DFT results

transition-state theory on r2SCAN+rVV10 predicts that the reaction MoCl5 → MoCl4* + Cl* at a full inhibitor layer of butanethiol (bound by BuSH + F* → C4H9S* + HF; 4.2 per nm²) on amorphous HfO2 slab terminated by 6.7 F per nm² (10 Pa gas pressure, 1.19 nm² cell) (remark: not checked against measurements; from a constrained structure, not a true saddle; one patch of a glass that a learned potential made; the slab has a lower form; the top is only an upper limit; the top may be a constrained point on the way into the layer; with estimated vibrations) has a log10(k/s⁻¹) from the adsorbed state at 400 °C of 8.2.